Calculated properties

DFT (PBEsol) predicts that Dy-doped polar orthorhombic HfO$_{2}$ (Pca2₁) with Dy on 12.5% of cation sites and charge-compensating vacancies on 3.12% of O sites (cell and ions relaxed to zero stress, single Hf$_{28}$Dy$_{4}$O$_{62}$ SQS cell) (remark: not checked against measurements) has a one third of the trace of the optical dielectric tensor of 4.99. transition-state theory on r²SCAN+rVV10 gives one Ar atom in PSG with a 1:8 P:Si atomic ratio (modeled as Si$_{32}$P$_{4}$O$_{74}$) (single-cell bottleneck in a ring containing 7 silicon, 2 phosphorus and 9 oxygen atoms, center-to-nearest-atom distance 1.83 Å in the pristine glass, closest approach 2.58 Å between Ar and O) (remark: not checked against measurements; the glass is a bond-switching model; uncertain by an order of magnitude or more; a real film may be far more permeable) a log_10 of the 25 °C dilute-gas permeability through that cell, expressed in mol s⁻¹ m⁻¹ Pa⁻¹ of -36.8, a log_10 of the 200 °C dilute-gas permeability through that cell, expressed in mol s⁻¹ m⁻¹ Pa⁻¹ of -28.5, a log_10 of the 400 °C dilute-gas permeability through that cell, expressed in mol s⁻¹ m⁻¹ Pa⁻¹ of -24.2 and a log_10 of the 900 °C dilute-gas permeability through that cell, expressed in mol s⁻¹ m⁻¹ Pa⁻¹ of -19.8. LAK on r²SCAN geometries predicts that an O atom (bonded to 4 Zn at 1.90 to 2.00 Å) in amorphous In-Zn-O with In:Zn = 1:2 (quenched structure 1, no defects) (remark: such values missed their lab check; a learned potential made the glass) has a C_Q (e²qQ/h) of ¹⁷O of -1.66 MHz. r²SCAN+rVV10 predicts that the removal of one surface atom as Ir(g) on bare Ir(111) following iodine adsorption, 5.2 × 10¹⁴ cm⁻² I added (lateral cell area of 0.76 nm²) (remark: not checked against measurements; an upper bound) has a removal energy at the easiest site found, with any ligands taken from the surface of 8.55 eV.